r2SCAN+D4 predicts that Ag2Cu5 (I4/mmm, tetragonal) (input symmetry Immm) has a ΔE_f of 0.06 eV atom⁻¹.

HSE predicts that Ca3SbBrCl2 (P4/mmm) has a ΔE_f of -1.96 eV atom⁻¹.